Calculated properties

compound, space group, case, functional, remark, result
TiC, Fm3̄m, Zn at an interstitial site, r2SCAN, not checked against measurements; it pushes an atom of C off its site, "dissolution energy of Zn, referenced to bulk Zn 6.06 eV"
"SiH₂/hydroxylated anatase TiO₂(001), terminal OH density 4.7 nm⁻²", -, "non-dissociative adsorption, θ = 0.78 nm⁻²", r²SCAN+rVV10, "the gap nearly closes, so it's sensitive to the cell and method; the real surface's reconstruction is left out; a bond of the surface opens", "Q_Bader(adsorbate), net 1.68 e; change in vacuum level on adsorption -1.12 eV"
gas-phase ion-pair dissociation e⁻ + IrF₂Cl → IrFCl⁺ + F⁻ + e⁻, -, -, r²SCAN-D4//ωB97X-D3(BJ), not checked against measurements, 0 K thermochemical threshold energy 10.23 eV
reaction CH2NH* → CH2* + NH* on Mo/Si-terminated tetragonal MoSi2(110), -, -, optB88-vdW//rev-vdW-DF2, not checked against measurements, ΔEr (each adsorbed species calculated separately) -0.57 eV
gaseous SH(OiPr)⁻, -, "doublet, anion of: hydrido(isopropoxo)sulfur", ωB97X-D3(BJ), -, vibrational zero-point energy 2.817 eV
chlorine substituting for oxygen in amorphous indium zinc oxide with In:Zn = 1:2, -, O site originally coordinated by two Zn at 1.95 and 2.03 Å and two In at 2.12 and 2.51 Å, DD-PBE0, a learned potential made the glass; not checked against measurements; one site in one model; includes a lasting rearrangement of the glass, charge-state transition level (−/+) under the CBM -0.58 eV
H₂O₂ adsorption complex on clean Cu(111), -, "non-dissociative adsorption, θ = 1.14 nm⁻²", vdW-DF2, "at best metastable, as a reacted form is lower in r2SCAN+rVV10", shortest bond from adsorbate O to surface Cu 2.37 angstrom
a free-standing (111) film of 2 cation layers cut from polar orthorhombic (Pca21) Hf0.5Zr0.5O2, -, "polar axis c, Hf and Zr in alternate planes, bare", one-shot HSE06 on r²SCAN+rVV10 orbitals and geometries, this method missed its lab check; the k-mesh can miss a band edge, bulk-referenced ionization potential of the positively polarized surface 7.61 eV; depth of the bulk valence band maximum below the vacuum level of the negative polar face 8.37 eV
free-standing θ-Al₂O₃(001) slab (C2/m) with 6 cation layers, -, "hkl for a 11.8 × 2.9 × 5.6 Å cell, adsorbate-free, in-plane cell optimized, areas quoted as cleaved", PBEsol on r²SCAN+rVV10 geometries, not checked against measurements, "energy of the crystal that it was cut from relative to the bulk α (corundum, R-3c) phase 94.7 meV per cation"
CH₂CO* fragmentation step giving CH₂* + CO* on an Mo(110) slab, -, -, r²SCAN+rVV10//rev-vdW-DF2, the same calculation in rev-vdW-DF2 missed its lab check, activation energy from the adsorbed reactant 0.71 eV; energy of the activated complex relative to the reactant in the gas phase -2.36 eV
InGaZnO₄ in a low-density amorphous state at 5.53 g/cm³, -, "Zn atom (bonded to 4 O at 1.91 to 2.09 Å), no defects, quench #8", r²SCAN with semicore states, such values missed their lab check; a learned potential made the glass, QCC C_Q for Zn-67 20.4 MHz
gaseous POBr2, -, name: dibromooxophosphorus, binary-encounter-Bethe (BEB) theory on Hartree-Fock orbitals with an ωB97M-V threshold, not checked against measurements, total electron-impact ionization cross section Q_ion(10 eV) 0.0267 Å²; total electron-impact ionization cross section Q_ion(12 eV) 0.199 Å²; total electron-impact ionization cross section Q_ion(15 eV) 1.48 Å²; total electron-impact ionization cross section Q_ion(20 eV) 4.10 Å²; total electron-impact ionization cross section Q_ion(30 eV) 7.68 Å²; total electron-impact ionization cross section Q_ion(50 eV) 10.6 Å²
"freestanding HfO₂ membrane with (111) faces and 5 cation layers, derived from the polar oIII polymorph (Pca2_1)", -, "polarization along c, NH substituted for O on both surfaces, 4 per surface per 45 Å² cell", PBEsol on r²SCAN+rVV10 geometries, not checked against measurements; includes the effect of the field from its faces' net charge, "excess energy normalised to surface area, averaged over both sides, taking the crystal and free NH₃ and H₂O at 0 K as zero 2.890 J/m²; energy with respect to the bulk monoclinic (P21/c) phase and isolated NH₃ and H₂O molecules at 0 K 870.1 meV per cation; ΔE per O → NH substitution vs. the bare slab (NH₃ in, H₂O out, negative if favorable) 1.029 eV"
Si₀.₅Ge₀.₅(100)-(2×1) with one Cl per dimer atom, -, "etch step (*Si)2GeCl2 → the surface without it + GeCl2(g) (GeCl2 leaving; once the site has reacted with 1 Cl2), one Ge at the site coordinated before the step to Cl at 2.14 and 2.24 Å and Si at 2.37 and 2.46 Å, 1.22 nm² simulation cell", r²SCAN+rVV10, includes the strain of a crowded layer; one random arrangement of the alloy, "Ge-Si distance at the transition state, a bond that the reaction breaks, shorter of two 2.80 angstrom; Ge-Si interatomic distance at the saddle point, longer of two bonds the reaction breaks 4.15 angstrom; lower limit of the imaginary vibrational frequency at the transition state 31 cm-1"
MnP-type NiSi(010)/7 B atoms per nm²/MnP-type NiSi(010) junction, -, "stacking from bottom to top, close-packed rows parallel", LAK + Landauer transport, the same calculation in r2SCAN missed its lab check on sharp joins of pure metals; an idealized interface, specific resistance 1.62 fΩ m²; mean electron reflectivity 47.4 %; Landauer conductance per unit area 0.2916 ×10¹⁵ S/m²
polar orthorhombic (Pca21) ZrO₂ with Gd on 3.12% of the cation sites and Nb on 3.12% of the cation sites, -, "no applied stress, one SQS realization with cell contents Zr₃₀GdNbO₆₄", LDA, not checked against measurements, K_VRH 220 GPa; GH 108 GPa
amorphous-state HfF₄, -, "reaction HfH2* + F* + SiH4(g) → HfH3* + SiH3F(g) at a top Hf atom (originally bonded to 6 F), 1.39 nm^2 surface supercell", rev-vdW-DF2//r²SCAN+rVV10, not checked against measurements; includes a rearrangement of the surface; one site of one small amorphous model, ΔE_uptake of the ligand 0.76 eV
Be dopant on the Al sublattice at the (101̄0)-plane 180° domain wall in wurtzite AlN, -, "zigzag IDB* wall, defect charge q = -1, A_wall = 185 Å² per defect", LDA on r²SCAN+rVV10 geometries, "not checked against measurements; uncorrected for its images' field, which can attract the wall", "E_bind (defect–wall, positive when attractive) 0.149 eV; magnitude of ΔE between the domains on either side of the wall 0.000 eV"
"indium gallium oxide (amorphous, 3 In per 1 Ga)", -, "Ga atom (with a share of the trapped electrons; neighbours O at 1.82, 1.88 and 2.00 Å; H at 1.55 Å; nearest metal Ga at 2.76 Å; 1.55 Å from the defect) at an O vacancy holding one H (charge -1; as H on metal; the missing O was bonded to 1 In and 2 Ga; nearest metals Ga at 1.7 Å, Ga at 1.9 Å, In at 2.0 Å, In at 3.2 Å and Ga at 3.2 Å)", HSE06 ΔSCF on r²SCAN geometries, "not checked against measurements; a learned potential made the glass; it may ionize in a larger cell; metals trap two of the electrons, and in HSE06 such forms are almost never as stable as charge +1; without the cell's charged background, about 0.2 eV higher per unit of positive charge", Ga 2p core-level binding energy shift relative to the Ga average in the defect-free film -0.17 eV
"hydroxylated monoclinic ZrO2(-111), with 4.5 bridging OH per nm²", -, "reaction O-H* + Ru(PhEt)(Et-chd) → O-Ru(Et-chd)(PhEt·H)* (Ru(PhEt)(Et-chd) = (1-ethyl-1,4-cyclohexadiene)(ethylbenzene)ruthenium), 1.33 nm² cell, gas at 10 Pa", transition-state theory on r²SCAN+rVV10, "this method missed its lab check on sticking probabilities; a higher saddle may lie on the way; a lower path may exist; the product can fall back, so it assumes a further step that takes 1 s; with estimated vibrations", "base-10 logarithm of the per-site net rate in s⁻¹ at 150 °C, assuming no competing reactions -17.0; base-10 logarithm of the per-site net rate in s⁻¹ at 250 °C, assuming no competing reactions -16.7; base-10 logarithm of the per-site net rate in s⁻¹ at 350 °C, assuming no competing reactions -16.5; base-10 logarithm of the per-site net rate in s⁻¹ at 450 °C, assuming no competing reactions -16.3"
H interstitial near the Si(001) interface with Si₃N₄, -, "interface 2, 1.6 Å deep in Si, 2 bonded Si neighbours when charged +1, 1 when charged -1", HSE06, one site in one model; one charge is only metastable; this method missed its lab check, "+1/0 CTL with respect to the VBM of Si 1.24 eV; depth of the (+1/0) transition level below the Si conduction band edge -0.12 eV; Et − Ev (+1/0), a-Si₃N₄ 2.67 eV; (+1/0) charge transition level below the CBM of amorphous Si₃N₄ 1.78 eV"
"N–Sc pair (neutral atoms, isolated)", -, "pair energy minus the sum of the isolated-atom energies, lowest state found", scalar-relativistic CCSD(T), not checked against measurements, interaction energy at a separation of 0.35 Å 944.1 eV; interaction energy at a separation of 0.4 Å 685.1 eV; interaction energy at a separation of 0.45 Å 512.7 eV; interaction energy at a separation of 0.6 Å 217.0 eV; interaction energy at a separation of 0.7 Å 120.1 eV; interaction energy at a separation of 0.8 Å 65.94 eV
the gas-phase dissociation TiCl3Br → TiCl2Br + Cl, -, -, ωB97M-V//ωB97X-D3(BJ), "not checked against measurements; unsure, as CCSD(T) disagrees", energy required to break the bond at T = 0 K 3.61 eV
bulk LaF₃ crystal, P-3c1, etch reaction LaF3(s) + 3 Hacac(g) → La(acac)3(g) + 3 HF(g), r²SCAN+rVV10, -, "overall reaction energy, normalized per atom removed 3.93 eV"